Simulation summary

GaAl$_3$P$_4$ in P-43m, No. 215, Ca incorporated on the Al sublattice, ordered alloy, elemental reference states for all atomic chemical potentials | hybrid DFT (HSE06) (remark: not checked against measurements) | formation energy for E$_F$ in the middle of the band gap 1.30 eV | favored charge state for the Fermi level at the gap center -1 e | defect formation energy of the -1 charge state for E$_F$ at the valence band edge 2.45 eV